Calculated properties

Q: What does r2SCAN with broken-symmetry determinants give for 3C-SiC:OV⁰ (back atom: C) at ε = (−0.6, −1.6, −1.4)%?
A: The ΔE_ST (singlet minus triplet) is 0.12 eV.